Within r2SCAN with HSE06 band edges, the Pd2Ge/AlGaN2 (10-10) contact (remark: this method failed its lab check) is found to have an electron injection barrier of 1.96 eV and a hole injection barrier of 2.22 eV.
a Sr (0001)/Ba3As2O8 (0001) stack was studied in r2SCAN+rVV10 with HSE06 band edges (remark: this method failed a lab check: a barrier's change between two metals on one substrate), where its electron injection barrier equals 0.69 eV and its hole injection barrier equals 5.58 eV.
Within r2SCAN with HSE06 band edges, the NiGe/3C-SiC (110) contact (remark: this method failed its lab check) is found to have an electron injection barrier of 0.83 eV and a hole injection barrier of 1.39 eV.
V3Pd on AlGaN2(000-1) was studied in r2SCAN with HSE06 band edges (remark: this method failed its lab check), where its electron injection barrier equals 1.89 eV and its hole injection barrier equals 2.29 eV.
Within r2SCAN with HSE06 band edges, TiOs on diamond(001) (remark: this method failed its lab check) is found to have an electron injection barrier of 4.01 eV and a hole injection barrier of 1.28 eV.
the a-Ba0.8Zr0.2O1.2/1L-WSe2 interface was studied in r2SCAN with hybrid band edges (remark: a learned potential made the glass; this method failed its lab check), where its CBO (Ba0.8Zr0.2O1.2 relative to WSe2) equals 2.661 eV and its VBO (WSe2 relative to Ba0.8Zr0.2O1.2) equals -0.219 eV.
the Dy/BP (001) contact was studied in r2SCAN with HSE06 band edges (remark: this method failed a lab check: a barrier's change between two contacts on one III–V crystal; this method failed a lab check: a barrier's change between two nitrides or other such compounds on Si or Ge; 4f levels left out), where its electron injection barrier equals 0.55 eV and its hole injection barrier equals 1.40 eV.
Within r2SCAN+rVV10 with HSE06 band edges, a RhTe (10-10)/Se (10-10) stack (remark: this method failed a lab check: a barrier's change between two metals on one substrate) is found to have an electron injection barrier of 0.85 eV and a hole injection barrier of 0.72 eV.
the TaSi2/Ga2AsP (001) contact was studied in r2SCAN with HSE06 band edges (remark: this method failed a lab check: a barrier's change between two contacts on one III–V crystal; this method failed a lab check: a barrier's change between two nitrides or other such compounds on Si or Ge), where its electron injection barrier equals 0.94 eV and its hole injection barrier equals 0.87 eV.
a Co2Al9 (001)/YInO3 (10-10) stack was studied in r2SCAN+rVV10 with HSE06 band edges (remark: this method failed a lab check: a barrier's change between two metals on one substrate), where its electron injection barrier equals -0.08 eV and its hole injection barrier equals 3.65 eV.
Within r2SCAN with HSE06 band edges, Ti2Ga on AlN(0001) (remark: this method failed its lab check) is found to have an electron injection barrier of 2.41 eV and a hole injection barrier of 3.20 eV.
Ag on InAlAs2(001) was studied in r2SCAN with HSE06 band edges (remark: this method failed a lab check: a barrier's change between two contacts on one III–V crystal; this method failed a lab check: a barrier's change between two nitrides or other such compounds on Si or Ge), where its electron injection barrier equals 0.62 eV and its hole injection barrier equals 0.74 eV.
Within r2SCAN+rVV10 with HSE06 band edges, 1L-phosphorene/Sn (100) (remark: this method failed a lab check: a barrier's change between two contacts, against spectra) is found to have an electron injection barrier of 0.499 eV and a hole injection barrier of 1.018 eV.
the Mo2B/α-Ga2O3 (0001) contact was studied in r2SCAN with HSE06 band edges (remark: this method failed its lab check), where its electron injection barrier equals 0.81 eV and its hole injection barrier equals 3.81 eV.
Within r2SCAN+rVV10 with HSE06 band edges, a Mg (0001)/CuAlTe2 (110) stack (remark: this method failed a lab check: a barrier's change between two metals on one substrate) is found to have an electron injection barrier of 1.16 eV and a hole injection barrier of 0.95 eV.
Within r2SCAN+rVV10 with HSE06 band edges, a Ti2GaC (10-10)/rhombohedral GeTe (11-20) stack (remark: this method failed a lab check: a barrier's change between two metals on one substrate) is found to have an electron injection barrier of 0.66 eV.
Er3Si5 on Si(111), with segregated Al was studied in r2SCAN with HSE06 band edges (remark: this method failed its lab check; 4f levels left out), where its electron injection barrier equals 0.72 eV and its hole injection barrier equals 0.40 eV.
Within r2SCAN+rVV10 with HSE06 band edges, a Sn (100)/Ag2SeO4 (011) stack (remark: this method failed a lab check: a barrier's change between two metals on one substrate) is found to have an electron injection barrier of 0.16 eV and a hole injection barrier of 1.87 eV.
Within r2SCAN with HSE06 band edges, the WP2/InAlP2 (110) contact (remark: this method failed its lab check) is found to have an electron injection barrier of 1.20 eV and a hole injection barrier of 1.03 eV.
1L-MoTe2/Nb (100) was studied in r2SCAN+rVV10 with HSE06 band edges (remark: the sheet didn't stay whole; this method failed a lab check: a barrier's change between two contacts, against spectra), where its electron injection barrier equals 0.644 eV and its hole injection barrier equals 0.732 eV.
a MoC (11-20)/BiGaO3 (001) stack was studied in r2SCAN+rVV10 with HSE06 band edges (remark: this method failed a lab check: a barrier's change between two metals on one substrate), where its electron injection barrier equals 0.77 eV and its hole injection barrier equals 2.17 eV.
Within r2SCAN+rVV10 with HSE06 band edges, monolayer arsenene on Pt3Sn(111) (remark: this method failed a lab check: a barrier's change between two contacts, against spectra) is found to have an electron injection barrier of 0.743 eV and a hole injection barrier of 1.362 eV.
Within r2SCAN+rVV10 with HSE06 band edges, TiN (001) bonded to Ga2O3 (100) (β-gallia structure) is found to have an electron injection barrier of -0.01 eV. Measurements on TiN on Ga2O3 (β) find a Schottky barrier for electrons of 0.98 eV (3e+17 carriers per cm³, n-type, TiN by ALD at 350 C, ideality factor 1.09, I-V).
Within r2SCAN+rVV10 with HSE06 band edges, Ti(0001) on ZrSiO4(100) (zircon structure) is found to have an electron injection barrier of 1.76 eV.
Within r2SCAN with HSE06 band edges, the TaCr2/AlN (0001) contact (remark: this method failed its lab check) is found to have an electron injection barrier of 2.96 eV and a hole injection barrier of 2.65 eV.
the YPb3/GaN (10-10) contact was studied in r2SCAN with HSE06 band edges (remark: this method failed its lab check), where its electron injection barrier equals 0.85 eV and its hole injection barrier equals 2.30 eV.
P substituting for Si at the TiN(111)/4H-SiC(0001) interface (3.05·10¹⁴ at./cm²) was studied in DFT-r2SCAN (remark: the cell has a built-in field; a lone dopant may differ; an idealized interface; this method failed its lab check on Si and Ge), where its n-type SBH equals 0.41 eV and its φB,p equals 2.19 eV.
Within r2SCAN+rVV10 with HSE06 band edges, Fm-3m Co(100) on P42/mnm MnF2(100) (remark: this method failed a lab check: a barrier's change between two metals on one substrate) is found to have an electron injection barrier of 2.72 eV and a hole injection barrier of 2.10 eV.
Within r2SCAN+rVV10 with HSE06 band edges, an YIr2 (100)/BiGaO3 (001) stack (remark: this method failed a lab check: a barrier's change between two metals on one substrate) is found to have an electron injection barrier of 0.41 eV and a hole injection barrier of 2.53 eV.
Within r2SCAN with HSE06 band edges, the W/InAlP2 (001) contact (remark: this method failed a lab check: a barrier's change between two contacts on one III–V crystal; this method failed a lab check: a barrier's change between two nitrides or other such compounds on Si or Ge) is found to have an electron injection barrier of 1.13 eV and a hole injection barrier of 1.11 eV.
Cu3Au (111) bonded to SrO-ended SrTiO3 (001) (cubic perovskite type) was studied in r2SCAN+rVV10 with HSE06 band edges, where its electron injection barrier equals 1.37 eV.
the Pt2Si/Si (100) contact, with segregated F was studied in r2SCAN with HSE06 band edges (remark: this method failed its lab check), where its electron injection barrier equals 0.65 eV and its hole injection barrier equals 0.47 eV.